Simulation summary

compound, symmetry, functional, result
C13H14ClNO2S2, P21, HSE06, theoretical least direct gap 3.62 eV; theoretical band gap with spin-orbit coupling 3.58 eV
FeRaBr4, "I4122, no. 98", r2SCAN+U+rVV10, energy above hull 91 meV/atom; density 4.25 g/cm³; formation energy with spin-orbit coupling -1.578 eV/atom
Au2AgPtLa4, "R-3m, no. 166", r2SCAN, plasma frequency 4.25 eV; rms Fermi velocity 4.62 ×10⁵ m/s; resistivity times mean free path 13.4 ×10⁻¹⁶ Ω m²; lowest plasma frequency 4.06 eV; highest plasma frequency 4.35 eV; resistivity times mean free path along best axis 12.8 ×10⁻¹⁶ Ω m²
C6H10Br2Cl2CuN8, "P21/c, no. 14", r2SCAN+rVV10, hole mass (along c) 0.66 m_e; hole mass (along b) 2.1 m_e
Zn2P4O12·8H2O, "P-1, no. 2", r2SCAN, shear modulus 16.5 GPa; Young's modulus 43.2 GPa; Poisson ratio 0.31; density 2.44 g/cm³; hydrostatic bulk modulus 36.8 GPa; universal anisotropy index 1.3
V2HfH4, "I41/a, no. 88", r2SCAN, nearest neighbours (V–H) 1.79 Å; nearest neighbours (Hf–H) 2.02 Å
Na3Tl3PuBr8, R-3m, r2SCAN+rVV10, nearest neighbours (Na–Br) 2.94 Å; nearest neighbours (Pu–Br) 2.99 Å; nearest neighbours (Tl–Br) 3.32 Å
Mo5WV2, "I4/mmm, no. 139", r2SCAN, reflectance (450 nm) 57 %; reflectance (550 nm) 58 %; reflectance (633 nm) 60 %; reflectance (650 nm) 61 %
SbO5P, "Fddd, no. 70", r2SCAN, mean Bader basin volume (Sb) 8.7 Å³; mean Bader basin volume (P) 2.7 Å³; mean Bader basin volume (O) 14.6 Å³
TaMn2Na3Se6, "C2/m, no. 12", r2SCAN, theoretical least direct gap 0.58 eV; theoretical band gap with spin-orbit coupling 0.53 eV
MnKCs2Cl6, "I4/mmm, no. 139", r2SCAN+U+rVV10, volume 30 Å³/atom
orthorhombic perovskite rubidium niobate, -, r2SCAN, gap slope with pressure -83.2 meV/GPa; theoretical gap slope with log volume 6.54 eV; theoretical least direct gap slope with log volume 6.99 eV; hydrostatic bulk modulus 78.6 GPa
FeMnBaF7, "C2/c, no. 15", r2SCAN+U, field gradient Vzz (Ba) 4.00 ×10²¹ V/m²; field gradient's asymmetry (Ba) 0.35; quadrupole coupling size (Ba) 22.8 MHz; highest NQR line (Ba) 11.6 MHz; field gradient Vzz (Fe) -2.10 ×10²¹ V/m²; field gradient's asymmetry (Fe) 0.87
InCr5S8, P1, r2SCAN, nearest neighbours (Cr–S) 2.35 Å; nearest neighbours (In–S) 3.00 Å
Ga2Zn3Ag3, "C2/m, no. 12", r2SCAN, nearest neighbours (Zn–Ga) 2.58 Å; nearest neighbours (Ag–Ga) 2.66 Å; nearest neighbours (Ag–Zn) 2.68 Å
In5Rh6Nb, "Cmmm, no. 65", r2SCAN, wavelength (dip in reflectance) 740 nm; reflectance (dip in reflectance) 51 %